{"compound": "cubic BaSrTiSnO6", "space_group": "F-43m", "system": "Cs dopant on a Sr site, on 1 of 4 sublattice sites", "method": "PBEsol", "calculated largest eigenvalue gap in the neighborhood of the Fermi level [eV]": 2.959, "calculated energy gap between occupied and unoccupied states [eV]": 0.000}